First-principles data

tetragonal Mg2Co3Cu3C2 in P-4m2 (at the lattice parameters of Mg2Co3Pt3C2) was studied in GGA-PBEsol, where its electronic density of states near the Fermi level (within about 0.2 eV) equals 0.690 states/eV per atom, its degree of spin polarisation around EF equals -1.76 % and its largest on-site spin moment equals 0.645 μB.

Within PBE+U, cubic InFeO3 in Pm-3m (at the lattice parameters of LaFeO3) is found to have an electronic density of states near the Fermi level (within about 0.2 eV) of 0.270 states/eV per atom, a degree of spin polarisation around EF of 36.18 % and a largest on-site spin moment of 4.082 μB.

Within GGA-PBEsol, orthorhombic Ba2SrHf3O9 in Cmmm (pressurized to 20 GPa) is found to have an atomic volume of 12.9 Å^3/atom.

sellaite (magnesium difluoride) was studied in PBE0, where its calculated bandgap energy equals 9.98 eV. When MgF2 (P42/mnm) is measured, the optical gap is 11.8 eV (single crystal).

Within GFN1-xTB (tight binding), InGa2AlP4 in Pm (+1% uniaxial strain along [001]) is found to have a strain-induced change in total energy of 0.669 meV atom⁻¹ and an applied uniaxial stress (σ > 0 for tension) of 0.959 GPa.

Within GGA-PBEsol, a sheet of Bi2InSbTe6 (remark: doubtful) is found to have an ionization potential (IP) of 5.30 eV.

Within GGA-PBE, monoclinic ScInSn2Al2O8 in Pm (pressurized to 3 GPa) is found to have an atomic volume of 12.5 Å^3/atom.

wurtzite CdSe in P63mc was studied in GGA-PBE, where its softest optical mode frequency at q = 0 (negative if unstable) equals 30.68 1/cm.